{"formula": "hexagonal BN", "case": "pair made of Mg replacing B and Si replacing B (Mg_{B}–Si_{B}), at the measured lattice, charge +1, spin 1/2, about C1 symmetry, nucleus: B with 3 N at 1.43 to 1.44 Å, 1.43 Å from the atom with the most spin", "xc": "DFT-HSE06", "nuclear quadrupole coupling constant of ¹¹B [MHz]": 3.73, "asymmetry parameter η": 0.18, "site spin magnetisation (Voronoi-cell integration) [electrons]": 0.001, "integrated s spin density inside the atomic PAW sphere [electrons]": -0.004, "net p-electron spin within the atom's projector augmented-wave sphere [electrons]": -0.006}